DFT results

- Mo4N3 (Imm2), (121) surface: r²SCAN E_surf 2.52 J m⁻²
- LaNiIn₄(150) surface (Cmcm, #63), no spin: r2SCAN+rVV10 E_surf 1.07 J m⁻²
- omega-RuCu₂Al₇(110) surface: r²SCAN E_surf 1.42 J m⁻²
- Hf₄Os₅Al(110) surface (P4/mmm, #123): r²SCAN E_surf 2.76 J m⁻²
- V2SnC MAX phase (P63/mmc), (10-11) surface: GGA-PBEsol E_surf 1.87 J m⁻²
- Sc3In (Pm-3m), (211) surface: r²SCAN E_surf 1.38 J m⁻²
- Ba₂Rh₂Sn(11-1) surface (C2/c, #15): r2SCAN+rVV10 E_surf 0.75 J m⁻²
- Ag₂HgGeTeSe₃(010) surface (P1, #1): r²SCAN E_surf 0.24 J m⁻²
- Sc3Ni4Ge4 (Immm), (013) surface, no spin: r²SCAN E_surf 1.73 J m⁻²
- CaPd6Sb4 (P-6m2), (10-12) surface: r²SCAN E_surf 0.83 J m⁻²
- MgCdSi₂P₄(110) surface (I-4, #82): r²SCAN E_surf 0.86 J m⁻²
- TbNi₂Ir₃(11-21) surface (P6/mmm, #191), no spin: r²SCAN E_surf 2.23 J m⁻²
- Co₅Rh(20-1) surface (Cm, #8): GGA-PBEsol E_surf 2.44 J m⁻²
- Ba2Ru3O10 (C2/m), (100) surface: r²SCAN E_surf 0.62 J m⁻²
- GaTi₃N₄(100) surface (Pm-3m, #221): r²SCAN E_surf 1.13 J m⁻²
- Sc₅Se₃(110) surface (Pnma, #62): r²SCAN E_surf 0.91 J m⁻²
- Hg8In (I4/mmm), (110) surface: r2SCAN+rVV10 E_surf 0.45 J m⁻²
- ZrTiCo(111) surface (Pnma, #62), no spin: r²SCAN E_surf 2.19 J m⁻²
- CaLa₄Si₃O₁₃(10-12) surface (P6₃, #173): r²SCAN E_surf 1.16 J m⁻²
- Ag2SbSe3 (C2/m), (001) surface: r2SCAN+rVV10 E_surf 0.24 J m⁻²
- Tl3AsSe3 (R3m), (0001) surface: r2SCAN+rVV10 E_surf 0.32 J m⁻²
- tantalum oxyphosphate(100) surface (Pnma, #62): r²SCAN E_surf 1.00 J m⁻²
- Mg2ZnS3 (Cc), (13-3) surface: r2SCAN+rVV10 E_surf 0.74 J m⁻²
- Ta₂Nb₃Mo₂(105) surface (I4mm, #107): r²SCAN E_surf 2.73 J m⁻²